Calculated properties

## MnPTe₃ (No. 12)
rev-vdW-DF2 results
lattice parameter a: 7.318 Å
b lattice parameter: 11.16 Å
lattice parameter c: 6.853 Å
D_calc: 5.943 g/cm3
⟨dNN⟩: 2.493 Å
angle β between the conventional lattice vectors a and c: 110.6 °

## SiGeN₂O (No. 9), +2% [100] uniaxial strain, lateral dimensions fixed
DFT-PBE results
computed Eg (direct): 3.415 eV

## GeSi7 (P-4m2), -1% biaxial strain in the (001) plane
PBE0 results
computed E_gap: 1.71 eV

## WReS₂Se₂, two-dimensional structure
MS2 results
remark: doubtful
work function Φ: 4.29 eV